DFT results

r2SCAN+rVV10 run on (100) silicon with a 2×1 dimer reconstruction and every dimer atom singly Cl-terminated, etch step (*Si)2(*SiCl)Si• + CH2F2(g) → (*Si)2(*SiCl)SiF + CH2F(g) (the dangling bond taking F from CH2F2), 1.18 nm² cell finished: Δμ_z per cell (TS − initial surface, z pointing out of the surface) = 0.38 e Å, charge q on the reacting Si at the TS geometry by Hirshfeld partitioning = 0.09 e, charge q on the reacting C at the TS geometry by Hirshfeld partitioning = 0.14 e, charge q on the reacting F at the TS geometry by Hirshfeld partitioning = -0.11 e, shift in the out-of-plane dipole per cell relative to the pre-step surface (positive toward vacuum, after reaction and loss of any volatile product) = -0.07 e Å
r2SCAN+rVV10 run on NH₂/NH-terminated β-Si₃N₄(0001) (6.0 NH₂/nm², 6.0 NH/nm²), etch step (*N)2(*NH)ZrF + HF(g) → (*N)2ZrF2···*NH2 (HF adding across the Zr-N back bond (to *NH); Zr in place of the reacting Si atom; the site also has a dative bond to *NH), 1.50 nm² cell finished: out-of-plane dipole change per cell with the reaction products still adsorbed (relative to the surface before reaction, positive outwards) = -0.16 e Å